DFT results

Q: What does r2SCAN+rVV10 give for BaMg2Bi2(10-11)/SnSe(100) (Pnma)?
A: The interfacial work of separation is 0.550 J m⁻², the minimum distance across the interface d_min is 2.69 Å and the dipole potential step across the interface is -0.282 eV.

Task: estimate the r2SCAN+rVV10 result for Pnna SnWO4(010) on P42/mnm SnO2(101).
Answer: interfacial work of separation 0.952 J m⁻², minimum distance across the interface d_min 2.21 Å and dipole potential step across the interface -0.451 eV

Q: What does r2SCAN+rVV10 give for P21 Te2O5(100) on F-43m GaAs(111)B?
A: The interfacial work of separation is 1.50 J m⁻², the minimum distance across the interface d_min is 1.83 Å and the dipole potential step across the interface is 2.07 eV.

Q: What does r2SCAN+rVV10 give for Nb3Sn(100)/K(100)?
A: The interfacial work of separation is 1.09 J m⁻², the minimum distance across the interface d_min is 3.49 Å and the work function of Nb3Sn minus that of K is 1.97 eV.